r2SCAN, for the best-conducting or the mean polarisation gives Mg7Pt8Zn2Ge8 (magnesium platinum zinc germanide) [No. 160] (remark: above a zero of ε1 at 2.82 eV that is too damped to count) an energy of the lowest plasmon for the best-conducting or the mean polarisation of 17.04 eV.
the Bethe-Salpeter equation (on r2SCAN's bands) predicts that NaHS [P21/m] has a binding energy of the lowest singlet exciton by the Bethe-Salpeter equation of 0.719 eV and a height of the lowest singlet exciton above the lowest triplet of 685.5 meV.
GGA-PBE gives Li3F2 (lithium fluoride) [No. 164] (wavelength: 633, thickness: 10) a yellowness b* of 2, a chroma C* of 2, a share of sunlight that a flat surface absorbs of 37 %, a share of daylight that a film 10 nm thick passes of 98 % and a width of the hyperbolic range of photon energy of 2.84 eV.
r2SCAN+rVV10 gives RbMgSb (rubidium magnesium antimonide) [No. 194] a volume of 36.9 Å³ per atom.
PBEsol with the coupling to phonons gives Ag5GaO2 [P-3m1] a Sommerfeld coefficient γ of 3.69 mJ/(mol K²).
r2SCAN meta-GGA predicts that Na2ZnN12 [No. 121] has a volume of 14.3 Å³ per atom.
HSE06 hybrid DFT gives aluminum thiophosphate [No. 23] a computed band gap of 3.39 eV.
r2SCAN meta-GGA gives RaBaH3 [P21/m] a density of 4.94 g/cm³, a cohesive energy of 2.60 eV/atom and a states at Fermi level of 0.185 per eV per atom.
Boltzmann equation in r2SCAN predicts that Sm2ONCl [P3m1] (temperature: 300) has a mean lattice thermal conductivity at 300 K by the Boltzmann equation in r2SCAN of 6.85 W/(m K), a lattice thermal conductivity in r2SCAN at 300 K in the worst direction of 1.97 W/(m K), a ratio of the lattice thermal conductivity in r2SCAN at 300 K in the best direction to that in the worst of 4.7, a mean width of the phonons, as a share of their frequency, in r2SCAN at 300 K of 1.4 % and a share of the lattice thermal conductivity that is tunnelling between modes at 300 K by the Boltzmann equation in r2SCAN of 1 %.
DD-r2SCANH with spin-orbit coupling gives lead diiodide [No. 160] an excess of the least direct gap over the band gap by DD-r2SCANH of 0.12 eV.
r2SCAN meta-GGA predicts that Dy2OS2 [No. 62] has a formation energy of -2.97 eV per atom.
r2SCAN meta-GGA gives zincospiroffite (Zn2Te3O8) a density of 5.54 g/cm³, an energy above competing phases of -15 meV/atom and a cohesive energy of 3.78 eV/atom.
r2SCAN meta-GGA predicts that Sc2WAlC2 (scandium tungsten aluminum carbide) [No. 194] has a share of sunlight that a flat surface absorbs of 44 %, a plasmonic quality −ε1/ε2 at 633 nm of 0.00, a reflectance at 633 nm of 49 %, a contrast of the reflectance between polarisations at 633 nm of 3 points and a ratio of the second-greatest to the greatest of the three principal plasma energies of 1.
r2SCAN+rVV10 predicts that CrSeS [No. 12] has a density-of-states mass of the electrons of 0.97 mₑ, an electron mass in the lightest direction of 0.17 mₑ, an electron mass in the heaviest direction of 2.79 mₑ, an electrons' distance to the next band at their edge of 0.40 eV, a density-of-states mass of the holes of 1.39 mₑ and a hole mass in the lightest direction of 0.23 mₑ.
r2SCAN+rVV10 gives VOBrCl [C2] a magnetic moment of 0.00 μB per atom.
HSE06 hybrid DFT predicts that LaAgO2 (lanthanum silver oxide) [No. 14] has a computed least direct gap of 2.61 eV.
r2SCAN+rVV10, for the best-conducting or the mean polarisation gives the Cs-Na-Bi compound CsNa4Bi4 [No. 123] an energy of the lowest plasmon for the best-conducting or the mean polarisation of 3.68 eV.
r2SCAN, from the optical spectrum predicts that the Ca-Pt compound CaPt2 [No. 194] has a plasma energy of the free electrons of 3.10 eV.
HSE06 hybrid DFT predicts that WHg2Te2O8 [No. 15] has a computed band gap of 4.64 eV.
GGA-PBEsol gives LiPdH (lithium palladium hydride) [No. 109] a magnetic moment of 0.00 μB per atom.
r2SCAN, of the electrons alone gives lithium tetrachloroiodate [No. 15] a birefringence of 0.410 and a refractive index of 1.931.
r2SCAN meta-GGA predicts that CuScSe2 [P3m1] has a hydrostatic piezoelectric coefficient of 2.0 pC/N, a least principal strain coefficient in a field along the polar axis of 0.6 pC/N, a largest piezoelectric shear coefficient of 10.4 pC/N and a largest coupling of a shear thickness vibration of 1.6 %.
r2SCAN meta-GGA gives RbCs2SbO3 [No. 198] a volume of 27.5 Å³ per atom.
r2SCAN meta-GGA predicts that Be2SnF6 (beryllium tin fluoride) [No. 5] has an electronic permittivity of 2.32.
r2SCAN+rVV10 gives Ag2PtBr6 (silver platinum bromide) [No. 162] a density of 6.46 g/cm³, an energy above competing phases of 56 meV/atom and a cohesive energy of 2.73 eV/atom.
r2SCAN+rVV10 gives BaCl4 [I41/amd] a computed band gap of 0.00 eV.
vdW-DF-cx gives BiSF [Pmn21] a density of 8.08 g/cm³.
r2SCAN meta-GGA gives PbNbS2 (lead niobium sulfide) [No. 187] a volume of 20.9 Å³ per atom.
r2SCAN meta-GGA gives Zr2SnO5 (zirconium tin oxide) [No. 14] a computed Kane energy of the transition across the least direct gap of 0.00 eV.
phonons alone in PBEsol, at 300 K predicts that the Ag-Al compound AgAl4 [No. 164] has a mean free path of electrons at 300 K of 13.7 nm.
r2SCAN meta-GGA gives CaMg4PbGe2 [P4/mmm] a magnetic moment of 0.00 μB per atom.
r2SCAN meta-GGA predicts that NaCdSb (sodium cadmium antimonide) [No. 216] has a plasmonic quality −ε1/ε2 at 250 nm of 0.80, a reflectance at 250 nm of 59 %, a transmittance of daylight through a film 10 nm thick of 34 % and a contrast of the reflectance between polarisations at 250 nm of 0 points.